Simulation summary

Rh2SiBi (Pmc2_1) | r2SCAN | elastic constant C44 70.9 GPa | elastic constant C55 89.0 GPa | elastic constant C66 67.6 GPa